{"compound": "isolated neutral Si–I atom pair", "system": "head-on impact, CM-frame energies, lowest electronic state obtained", "method": "scalar-relativistic r²SCAN", "remark": "not checked against measurements", "distance of closest approach at 1000 eV [Å]": 0.562, "distance of closest approach at 3000 eV [Å]": 0.3767}
{"compound": "isolated neutral Cs–Lu atom pair", "system": "head-on impact, CM-frame energies, lowest electronic state obtained", "method": "scalar-relativistic r²SCAN", "remark": "not checked against measurements", "distance of closest approach at 1000 eV [Å]": 0.744, "distance of closest approach at 3000 eV [Å]": 0.550}
{"compound": "isolated neutral Y–Sb atom pair", "system": "head-on impact, CM-frame energies, lowest electronic state obtained", "method": "scalar-relativistic CCSD(T)", "remark": "not checked against measurements", "distance of closest approach at 1 eV [Å]": 2.130, "distance of closest approach at 3 eV [Å]": 2.033, "distance of closest approach at 10 eV [Å]": 1.821, "distance of closest approach at 100 eV [Å]": 1.232, "distance of closest approach at 300 eV [Å]": 0.951, "distance of closest approach at 1000 eV [Å]": 0.700}
{"compound": "isolated neutral Se–Ba atom pair", "system": "head-on impact, CM-frame energies, lowest electronic state obtained", "method": "scalar-relativistic LDA", "remark": "not checked against measurements", "distance of closest approach at 1 eV [Å]": 1.970, "distance of closest approach at 3 eV [Å]": 1.902, "distance of closest approach at 10 eV [Å]": 1.742, "distance of closest approach at 30 eV [Å]": 1.511, "distance of closest approach at 100 eV [Å]": 1.211, "distance of closest approach at 300 eV [Å]": 0.933}
{"compound": "an isolated pair of neutral Sc and I atoms", "system": "lowest electronic state found, head-on collision, by centre-of-mass energy", "method": "scalar-relativistic LDA", "remark": "not checked against measurements", "distance of closest approach at 1000 eV [Å]": 0.609, "distance of closest approach at 3000 eV [Å]": 0.4216}
{"compound": "an isolated pair of neutral Al and Pt atoms", "system": "lowest electronic state found, head-on collision, by centre-of-mass energy", "method": "scalar-relativistic LDA", "remark": "not checked against measurements", "distance of closest approach at 300 eV [Å]": 0.794, "distance of closest approach at 1000 eV [Å]": 0.563, "distance of closest approach at 3000 eV [Å]": 0.3923}
{"compound": "isolated neutral S–Au atom pair", "system": "head-on impact, CM-frame energies, lowest electronic state obtained", "method": "scalar-relativistic ωB97M-V", "remark": "not checked against measurements", "distance of closest approach at 1 eV [Å]": 1.733, "distance of closest approach at 3 eV [Å]": 1.661, "distance of closest approach at 10 eV [Å]": 1.510, "distance of closest approach at 30 eV [Å]": 1.311, "distance of closest approach at 100 eV [Å]": 1.060, "distance of closest approach at 300 eV [Å]": 0.835}
{"compound": "an isolated pair of neutral S and Cd atoms", "system": "lowest electronic state found, head-on collision, by centre-of-mass energy", "method": "scalar-relativistic ωB97M-V", "remark": "not checked against measurements", "distance of closest approach at 1000 eV [Å]": 0.562, "distance of closest approach at 3000 eV [Å]": 0.382}